CuSn2S4 [#227] by r2SCAN+rVV10 → magnetic moment 0.00 μB/atom
PbS3 [#11] by optB86b-vdW → magnetic moment 0.00 μB/atom
trifluorophosphine (PF3) [#160] by r2SCAN+rVV10 → magnetic moment 0.00 μB/atom
B2P2O7F2 [#147] by DFT (r2SCAN) → magnetic moment 0.00 μB/atom
dysprosium titanate (Dy2Ti2O7) [#4] by DFT (r2SCAN) (remark: 4f moments left out) → magnetic moment 0.00 μB/atom
K6InO3 [C2/m] by r2SCAN+rVV10 → magnetic moment 0.00 μB/atom
Pd2PtAl6 [Immm] by DFT (r2SCAN) → magnetic moment 0.00 μB/atom
Na2Pt3Sb [P63/mmc] by DFT (r2SCAN) → magnetic moment 0.00 μB/atom
Y2NiS [#63] by DFT (r2SCAN) → magnetic moment 0.00 μB/atom
CsMoBr4 [P2/m] by DFT (r2SCAN) → magnetic moment 0.00 μB/atom
CaLaFeO4 [Cmc21] by r2SCAN+U → magnetic moment 0.00 μB/atom
NaLi2In3Se3S3 [#24] by r2SCAN+rVV10 → magnetic moment 0.00 μB/atom
Sc6RuSe2 [#189] by DFT-PBEsol → magnetic moment 0.00 μB/atom
CaTa3ON5 [Cmcm] by hybrid DFT (HSE06) → magnetic moment 0.00 μB/atom
Fe2TaW3O12 [#2] by DFT (r2SCAN) (remark: the magnetic order is undecided) → magnetic moment 0.39 μB/atom
CrIrF6 [#148] by r2SCAN+U → magnetic moment 0.38 μB/atom